rocksalt InN in Fm-3m, #225, iron replacing indium (Fe_In), 1 in 16 by PBEsol (remark: doubtful: the moment doesn't fit the electron count, so bands are partly filled on this k-mesh) => mean density of states in a window of roughly ±0.4 eV centred on EF 0.171 states/eV per atom, spin polarization near the Fermi level -39.42 %, total spin moment per cell 4.888 μB, highest spin moment of any atom 3.739 μB
Ca4Pt3 in R-3m, #166, neutral platinum self-interstitial (Pt_i), 28-atom cell by HSE06 => mean density of states in a window of roughly ±0.4 eV centred on EF 0.264 states/eV per atom
YNb2Al4 in I4/mmm, #139, neutral antisite aluminum on the niobium sublattice (Al_Nb), 28-atom cell by PBEsol (remark: doubtful: the average over energy may be far from the value at the Fermi level itself, and can even change the other way) => mean density of states in a window of roughly ±0.4 eV centred on EF 0.598 states/eV per atom
RbAgBr3 in I4/m, neutral Ag vacancy (site 2 of 2), 30-atom cell by LDA => mean density of states in a window of roughly ±0.4 eV centred on EF 0.464 states/eV per atom
Ca2PdPtAu2Al4 in Amm2 by HSE06 => mean density of states in a window of roughly ±0.4 eV centred on EF 0.407 states/eV per atom, Voigt–Reuss–Hill shear modulus 19.70 GPa, modulus of elasticity (Hill average) 54.87 GPa, highest Gamma-point phonon wavenumber of the calculated cell 353.1 cm-1, isotropic Poisson ratio (VRH) 0.393, longitudinal acoustic velocity (polycrystalline average) 3.875 km s⁻¹
TaW4Ir5 in P4/mmm, #123, neutral tungsten monovacancy (V_W) (site 2 of 2), 40-atom cell by r2SCAN => mean density of states in a window of roughly ±0.4 eV centred on EF 0.567 states/eV per atom
Mg14YSc in P4/mmm, #123, indium replacing magnesium (In_Mg) (next to 8 Mg), 7.14% In by r2SCAN => mean density of states in a window of roughly ±0.4 eV centred on EF 0.474 states/eV per atom
hexagonal ZrO, lutetium replacing zirconium (Lu_Zr) (6-fold site), 1 in 18 by r2SCAN => mean density of states in a window of roughly ±0.4 eV centred on EF 0.128 states/eV per atom
ThPtAl in P31m, #157 by HSE12s => mean density of states in a window of roughly ±0.4 eV centred on EF 0.396 states/eV per atom
HfZrAuAg in P4mm, #99, neutral antisite gold on the zirconium sublattice (Au_Zr), 32-atom cell by r2SCAN => mean density of states in a window of roughly ±0.4 eV centred on EF 0.531 states/eV per atom
Hf3Nb2Mo3C4 in P3m1, #156, rhenium replacing molybdenum (Re_Mo) (site 2 of 3), 1 in 12 by HSE06 (remark: doubtful: the cells may differ in a second way, such as a distortion that only some of them made, so their differences needn't come from the stated change) => mean density of states in a window of roughly ±0.4 eV centred on EF 0.513 states/eV per atom
Ba5Al5P in P-6m2, #187, neutral phosphorus monovacancy (V_P), 44-atom cell by r2SCAN => mean density of states in a window of roughly ±0.4 eV centred on EF 0.432 states/eV per atom
SrIr2As2 in I4/mmm, #139, tin replacing arsenic (Sn_As), 1 in 10 by BEEF-vdW => mean density of states in a window of roughly ±0.4 eV centred on EF 0.450 states/eV per atom
Ba2Au4GaGe3 in P-4m2, #115, neutral barium monovacancy (V_Ba), 30-atom cell by r2SCAN+SOC (remark: doubtful: the average over energy may be far from the value at the Fermi level itself, and can even change the other way) => mean density of states in a window of roughly ±0.4 eV centred on EF 0.468 states/eV per atom
SrIrNiZn in R3m, #160, neutral nickel self-interstitial (Ni_i), 32-atom cell by r2SCAN+rVV10 => mean density of states in a window of roughly ±0.4 eV centred on EF 0.632 states/eV per atom
In2BiSe3S in C2/m, #12 by LDA => mean density of states in a window of roughly ±0.4 eV centred on EF 0.249 states/eV per atom
AgNi5Se8 in I-4m2, #119 by r2SCAN+rVV10 => mean density of states in a window of roughly ±0.4 eV centred on EF 0.613 states/eV per atom
Y2TiInN in P4/mmm, #123, vanadium replacing titanium, 16.7% V by r2SCAN => mean density of states in a window of roughly ±0.4 eV centred on EF 0.407 states/eV per atom, spin polarization near the Fermi level 9.94 %, total spin moment per cell 11.67 μB, highest spin moment of any atom 2.104 μB
Rh3Pt5 in I4/mmm, neutral Pt vacancy (next to 6 Pt and 6 Rh), 32-atom cell by PBEsol => mean density of states in a window of roughly ±0.4 eV centred on EF 1.524 states/eV per atom
LaFeAl4 in Pmma, #51, lead replacing aluminum (Pb_Al) (next to 6 Al, 2 Fe and 4 La), 1 in 16 by r2SCAN+SOC => mean density of states in a window of roughly ±0.4 eV centred on EF 0.470 states/eV per atom
Y2Pd5Ag in I4/mmm, #139 by PBEsol => mean density of states in a window of roughly ±0.4 eV centred on EF 0.178 states/eV per atom
kotulskite (PdTe) in P6_3/mmc, #194, sulfur replacing tellurium (S_Te), 1 in 16 by BEEF-vdW => mean density of states in a window of roughly ±0.4 eV centred on EF 0.571 states/eV per atom
Mg2Pt2ZnIn in P-4m2, #115 by PBEsol (remark: doubtful) => mean density of states in a window of roughly ±0.4 eV centred on EF 0.402 states/eV per atom, mixing enthalpy with respect to F-43m MgPtIn and F-43m MgPtZn 23.20 meV/atom
Ti2RuB2 in P4/mbm, #127 by r2SCAN+SOC => mean density of states in a window of roughly ±0.4 eV centred on EF 0.232 states/eV per atom